{"formula": "zincblende GaAs", "sg": "F-43m, no. 216", "case": "O(As)–Be(Ga) pair, charge -1, spin 1/2, about Cs symmetry, nucleus: As with 4 Ga at 2.46 Å, 6.21 Å from the atom with the most spin, mean of 2 alike", "xc": "PBEsol on HSE06 geometries", "remark": "this charge is never the stable one; rough, as it's sensitive to the k-mesh; the sign means little, as η is near 1", "quadrupole coupling eQVzz/h of ⁷⁵As [MHz]": -7.64}